Computed values

formula, theory, remark, electron barrier height [eV], hole barrier height [eV]
RuAl(100)/K2PtCl6(100) interface, r2SCAN+rVV10 with HSE06 band edges, this method failed a lab check: a barrier's change between two metals on one substrate, 0.202, 2.72